| compound | symmetry | system | theory | remark | result |
|---|---|---|---|---|---|
| Sc3InAl2N6 | Pmmm | Hg substituting for Al, 1 in 8 | HSE06 hybrid DFT | doubtful | net spin moment of the cell 0.001 μB; largest spin moment on one atom 0.000 μB |
| VSnGe | P3212 | - | r2SCAN meta-GGA | - | bulk modulus 112 GPa |
| PuSb2 | Cmce | (110) surface, 4.3 Å film | optPBE-vdW | doubtful: it includes the strain energy of another functional's geometry | surface energy 0.62 J/m² |
| MgMn2SnO6 | R3 | Cl substituting for O (site 1 of 2), 1 in 24 | HSE06 hybrid DFT | - | calculated widest gap near the Fermi level 1.568 eV; calculated gap between filled and empty levels 1.568 eV; net spin moment of the cell 33 μB; largest spin moment on one atom 4.316 μB |
| MgZrRhCu | #216 | neutral Cu-on-Mg antisite, 32-atom cell, chemical potentials of the pure elements | PET-OMat-S (machine-learned potential) | - | defect formation energy 0.74 eV |
| Y6Zn5Sn | #12 | Zn-site In (site 2 of 3), 1 in every 10 substituted | r2SCAN+rVV10 | - | density of states within about 0.4 eV of the Fermi level 0.632 states/eV per atom |
| WMoSeTe3 | - | Te-site S (site 1 of 3) in a sheet, 1 in every 18 substituted | TM | doubtful: it includes the strain energy of another functional's geometry | substitution energy -1.09 eV |
| Be2SnGeP4 | #82 | (100)-oriented surface, 5.3 Å thick | r2SCAN meta-GGA | doubtful: the cells may differ in a second way, such as a distortion that only some of them made, so their differences needn't come from the stated change | electron affinity 4.57 eV |
| YNi2Sb2 | #129 | - | MACE-MPA-0 (machine-learned potential) | - | energy of formation -0.57 eV per atom |
| Ag3Al5 | #10 | - | rev-vdW-DF2 | - | density of states within about 0.4 eV of the Fermi level 0.307 states/eV per atom |
| WCo5Pt6 | Cmmm | - | r2SCAN+rVV10 | - | net moment 0.89 μB per atom |
| Mg2ZnSSe2 | #36 | Zn-site Cd, 1 in every 8 substituted | HSE06 hybrid DFT | - | calculated widest gap near the Fermi level 3.437 eV; calculated gap between filled and empty levels 3.437 eV |
| NiAu2Zn2 | - | (001) surface slab, ca. 11 Å thick, in the ordered crystal's own setting, outermost Zn sites occupied by Mg | DFT-LDA | - | work function 3.22 eV |
| Hf2ZrNi4Sb4 | #121 | neutral missing Ni atom, 33-atom cell, chemical potentials of the pure elements | BEEF-vdW | doubtful: it includes the strain energy of another functional's geometry | defect formation energy 1.25 eV |
| Mo2SeS3 | - | two-dimensional (2D) nanosheet | TASK | doubtful | ionization potential 6.10 eV |
| PbCdI4 | #12 | two-dimensional (2D) nanosheet, 1-layer-thick film | rVV10 | - | electron affinity 4.15 eV |